{"compound": "Hf2SnSiO8", "space_group": "I-4m2", "method": "DFT-PBE", "remark": "doubtful", "hole mass (harmonic mean over directions) [m_e]": 3.851}
{"compound": "ordered InP0.5As0.5", "space_group": "P-4m2, tetragonal", "method": "hybrid DFT (HSE06)", "calculated band gap [eV]": 0.42}